Compound & Space group & Functional & Remark & E$_{form}$ [eV per atom] \\
\hline
AlInO$_2$ & P6$_3$/mmc, #194 & MS0 & - & -2.33 \\
Ge$_2$Bi$_2$S$_5$ & R3m, #160 & rVV10 & - & -0.41 \\
In$_2$ScAlN$_4$ & Cm, #8 & vdW-DF2 & doubtful: it includes the strain energy of another functional's geometry & -0.58 \\
Zn$_3$CdS$_3$Se & Pmm2, #25 & r2SCAN+D3(BJ) & - & -0.92 \\
CsAuSe & Cmcm & BEEF-vdW & - & -0.83 \\
Ni$_6$Ge$_2$Si & P$\bar{6}$, #174 & SOGGA & - & -0.49 \\
Zn$_3$CdSe$_4$ & Pmm2, #25 & r2SCAN meta-GGA & - & -0.82 \\
Zn$_2$Cd$_2$CaTe$_5$ & Imm2, #44 & DFT (PBEsol) & - & -0.55 \\
CuPb$_2$S$_3$ & Immm, #71 & r2SCAN meta-GGA & - & -0.46 \\
Ga$_2$ZnPdSr & I$\bar{4}$m2, #119 & HSE06 hybrid DFT & - & -0.57 \\
Zr$_2$Lu$_2$S$_7$ & Fd$\bar{3}$m, #227 & SCAN & doubtful: it includes the strain energy of another functional's geometry & -1.78 \\
Zr$_3$Zn & Pmm2, #25 & HSE06 hybrid DFT & doubtful: it includes the strain energy of another functional's geometry & 0.02 \\
SnPdPt$_2$ & P4/mmm, #123 & HSE06 hybrid DFT & - & -0.61 \\
AgLaOSe & P4/nmm, #129 & DFT (PBEsol) & - & -2.06 \\
PdV & P4/nmm, #129 & SCAN & doubtful: it includes the strain energy of another functional's geometry & -0.24 \\
CuSrCl$_4$ & I4/mcm, #140 & revTPSS & not the ground state; doubtful: it includes the strain energy of another functional's geometry & -1.47 \\